Q: What does DFT (PBEsol) give for Ca2Y2CAs2 [P-6m2] (+3% shear strain between [0001] and [1-100])?
A: The energy difference ΔE with respect to the unstrained lattice is 2.072 meV per atom and the shear stress is 0.873 GPa.

Q: What does Stillinger-Weber (force field) give for CdZn3S2Se2 [R3m] (+1.2% biaxial strain in the (11-20) plane)?
A: The energy difference ΔE with respect to the unstrained lattice is 2.587 meV per atom and the mean biaxial stress (tension positive) is 1.492 GPa.